monoclinic Si₁₂O₂₃ [C2] | r²SCAN | mass per unit volume 2.20 g cm⁻³ | signed distance to the hull of all other phases (positive above) 28 meV atom⁻¹ | cohesive energy per atom 6.42 eV per atom
rhombohedral CaTi₄N₅ [R3̄m] | r²SCAN | mass per unit volume 4.91 g cm⁻³ | signed distance to the hull of all other phases (positive above) 12 meV atom⁻¹ | cohesive energy per atom 6.28 eV per atom | DOS(E_F) 0.32 per eV per atom